{"compound": "monoclinic ZrO₂(1̄11), hydroxylated (4.5 bridging OH per nm²)", "system": "reaction O-[C5H13O2Si]* + Hf(NMe2)4 → O-Hf(NMe2)3* + [C5H13O2Si]NMe2* (Hf(NMe2)4 = tetrakis(dimethylamido)hafnium) at a full inhibitor layer of trimethoxy(propyl)silane (bound by Si(nPr)(OMe)3 + H* → SiC5H13O2* + CH4O; 2.3 per nm²), less one molecule per cell,, 1.33 nm² cell, gas at 10 Pa", "method": "transition-state theory on rev-vdW-DF2//r²SCAN+rVV10", "remark": "not checked against measurements; from a constrained structure, not a true saddle; the product can fall back, so it assumes a further step that takes 1 s; the true top may be higher; with estimated vibrations", "log10 of the net turnover frequency in s⁻¹ at 150 °C, neglecting competing reactions": -25.0, "log10 of the net turnover frequency in s⁻¹ at 250 °C, neglecting competing reactions": -24.3, "log10 of the net turnover frequency in s⁻¹ at 350 °C, neglecting competing reactions": -23.8}
{"compound": "gas-phase ion-pair formation e⁻ + TaO(OMe)2 → Ta(OMe)2⁺ + O⁻ + e⁻", "method": "PBE0-D3(BJ)//ωB97X-D3(BJ)", "remark": "not checked against measurements; a ground state's spin is unsure", "thermodynamic threshold energy at 0 K [eV]": 12.76}
{"compound": "reaction dmbd* + O* → CH3C(CH)C(CH2)CH3* + OH* on Ru(0001)", "system": "dmbd: 2,3-dimethylbutadiene", "method": "RPBE//rev-vdW-DF2", "remark": "not checked against measurements", "energy change of the surface reaction, each species adsorbed on its own [eV]": 0.28}
{"compound": "antipolar orthorhombic (Pbca) HfO2 with Ce on 6.25% of the cation sites", "system": "clamped to the polar phase's (111) plane at 0% biaxial strain, in its own lowest orientation, one quasi-random Hf30Ce2O64 cell", "method": "HSE06 on r²SCAN+rVV10 geometries", "remark": "not checked against measurements", "computed band gap Eg (counting any defect levels) [eV]": 4.1}
{"compound": "gaseous TeF5⁺", "system": "singlet, cation of: tellurium pentafluoride", "method": "ωB97X-D3(BJ)", "zero-point energy EZP [eV]": 0.345, "lowest harmonic vibrational frequency [cm-1]": 99, "highest harmonic frequency ω_max [cm-1]": 804}
{"compound": "Si(100)-(2×1), with one OH and one H on each dimer, and every OH on the same side of the row", "system": "surface Si atom (bonded to H and 2 Si, and to C of the adsorbate; 1.4 Å below the adsorbate-free surface's top heavy atom) beside reacted EtCOOH (inserted into a surface Si-Si bond), coverage 0.85 per nm²", "method": "HSE06 ΔSCF on r²SCAN+rVV10 geometries", "remark": "other products may be lower", "Si 2p3/2 core-electron binding energy (CEBE) from the adsorbate-free substrate's vacuum level on a scale anchored to one measured line [eV]": 104.17, "Si 2p3/2 chemical shift referenced to the substrate's own Si 2p3/2 line [eV]": 0.48}
{"compound": "clean Co(0001)", "system": "reaction [C5H7O2]* + Hf(NMe2)4 → NMe2* + [C5H7O2]Hf(NMe2)3* (Hf(NMe2)4 = tetrakis(dimethylamido)hafnium) at a full inhibitor layer of acetylacetone (enol) (bound by Hacac → C5H7O2* + ½ H2; 2.7 per nm²), 1.47 nm² cell, gas at 10 Pa", "method": "transition-state theory on r²SCAN+rVV10", "remark": "not checked against measurements; a higher saddle may lie on the way; an unconfirmed saddle; other bonds change too; the product can fall back, so it assumes a further step that takes 1 s; with estimated vibrations", "log10 of the net turnover frequency in s⁻¹ at 150 °C, neglecting competing reactions": -31.8, "log10 of the net turnover frequency in s⁻¹ at 250 °C, neglecting competing reactions": -26.9, "log10 of the net turnover frequency in s⁻¹ at 350 °C, neglecting competing reactions": -25.1}
{"compound": "orthorhombic hafnium monosilicide (HfSi)", "space_group": "Pnma", "system": "hafnium-site vacancy (VHf)", "method": "r²SCAN + dilute-defect thermodynamics", "remark": "this method missed its lab check on diffusion in compounds", "effective formation energy at 300 °C in the stoichiometric crystal [eV]": 2.26, "effective defect formation energy E_f,eff from the local Arrhenius slope of concentration at 300 °C, off-stoichiometric with 0.2 at.% excess Hf [eV]": 4.52, "effective defect formation energy E_f,eff from the local Arrhenius slope of concentration at 300 °C, off-stoichiometric with 0.2 at.% excess Si [eV]": 0.53}